When an In atom (neighbours O at 2.06, 2.19, 2.27, 2.38 and 2.54 Å; H at 1.75 Å; nearest metal Zn at 3.09 Å; 1.75 Å from the defect) at interstitial H (charge -1; as H on metal; nearest metals In at 1.8 Å, Zn at 2.0 Å, Zn at 2.5 Å, Ga at 3.2 Å and Zn at 3.2 Å) in a-InGaZnO4 obtained at a quenching rate of 270 K ps⁻¹ is calculated with r2SCAN (remark: not checked against measurements; a learned potential made the glass; usually not the lowest form at this charge; includes a lasting rearrangement of the glass; without the cell's charged background, about 0.2 eV higher per unit of positive charge; with the core hole its sign may differ), the initial-state In 1s binding-energy shift (relative to its element's mean in the defect-free film) is 0.12 eV and the initial-state In 1s binding-energy shift (relative to the same atom without the defect) is -0.17 eV.